Simulation summary

Calculations on CaLaAgTe<sub>3</sub>(110) surface (P2<sub>1</sub>/m) (7.7-Å-thick slab) with MACE-MPA-0+D3(BJ) (machine-learned potential) yield a surface energy σ of 0.78 J m-2. Calculations on Sc<sub>3</sub>RuAl<sub>3</sub>Sn<sub>2</sub>(10-10) surface (P-62m) (6.0-Å-thick slab) with vdW-DF-cx (remark: doubtful: it includes the strain energy of another functional's geometry) yield a surface energy σ of 1.41 J m-2. Calculations on LaSeCl(100) surface (Pnma) (15.0-Å-thick slab) with HISS (remark: doubtful: it includes the strain energy of another functional's geometry) yield a surface energy σ of 0.72 J m-2. With PET-OMAD-S (machine-learned potential), we obtain for PtAg(10-11) surface (R-3m) (9.6-Å-thick slab) a surface energy σ of 1.38 J m-2. With PET-OMat-S (machine-learned potential), we obtain for MgCe<sub>2</sub>Ni<sub>2</sub>(100) surface (P4/mbm) (7.4-Å-thick slab) a surface energy σ of 0.60 J m-2. Calculations on LiSrP(11-20) surface (P6<sub>3</sub>/mmc) (6.5-Å-thick slab) with r²SCAN yield a surface energy σ of 1.01 J m-2. Calculations on Ca<sub>3</sub>ZnAl<sub>3</sub>Sn<sub>2</sub>(10-10) surface (P-62m) (18.8-Å-thick slab) with r²SCAN yield a surface energy σ of 0.81 J m-2. With LDA, we obtain for ordered Hg<sub>0.5</sub>Zn<sub>0.5</sub>Se<sub>0.5</sub>Te<sub>0.5</sub>(010) surface (Pmn2<sub>1</sub>) (8.7-Å-thick slab) a surface energy σ of 0.27 J m-2.